{"formula": "one antimony atom on free-standing graphene with a six-atom hole (one ring) whose 6 rim atoms are replaced by nitrogen", "xc": "r2SCAN+rVV10", "remark": "not checked against measurements; the atom falls into the opening, which then holds it; leaving the opening costs more", "barrier to pass through the sheet from where it lands [eV]": 0.00}
{"formula": "one platinum atom on an unsupported, defect-free monolayer of GaS", "xc": "RPBE on r2SCAN+rVV10 geometries", "remark": "not checked against measurements; a trap on the path costs more to leave", "barrier to pass through the sheet from where it lands [eV]": 0.94}
{"formula": "1H-WS₂ monolayer, free-standing, with two side-by-side S vacancies in the upper S plane and one K atom", "xc": "rev-vdW-DF2 on r2SCAN+rVV10 geometries", "remark": "not checked against measurements", "barrier to pass through the sheet from where it lands (from above) [eV]": 9.69, "barrier to pass through the sheet from where it lands (from below) [eV]": 9.81}
{"formula": "one Au atom on free-standing monolayer 1H-MoS2 with two neighbouring empty S columns", "xc": "r2SCAN+rVV10", "remark": "not checked against measurements; leaving the opening costs more", "barrier to pass through the sheet from where it lands [eV]": 2.31}
{"formula": "isolated Pt atom on substrate-free 1T-TiS₂ single layer with a cross-layer S vacancy pair on nearest-neighbour top and bottom sites", "xc": "r2SCAN+rVV10", "remark": "not checked against measurements; the empty opening is metastable", "barrier to pass through the sheet from where it lands [eV]": 0.94}
{"formula": "one Pd atom on a perfect, vacancy-free 1H-TaS₂ ML sheet (freestanding)", "xc": "r2SCAN+rVV10 on rev-vdW-DF2 geometries", "remark": "not checked against measurements; noisy, as this method makes the sheet falsely magnetic", "barrier to pass through the sheet from where it lands [eV]": 3.47}
{"formula": "1H-MoS₂ monolayer, free-standing, with two side-by-side S vacancies in the upper S plane and one Pt atom", "xc": "rev-vdW-DF2 on r2SCAN+rVV10 geometries", "remark": "not checked against measurements", "barrier to pass through the sheet from where it lands (from above) [eV]": 4.26, "barrier to pass through the sheet from where it lands (from below) [eV]": 1.57}
{"formula": "isolated In atom on substrate-free 1T-PtS₂ single layer with a cross-layer S vacancy pair on nearest-neighbour top and bottom sites", "xc": "RPBE on r2SCAN+rVV10 geometries", "remark": "not checked against measurements; the empty opening is metastable", "barrier to pass through the sheet from where it lands [eV]": 1.91}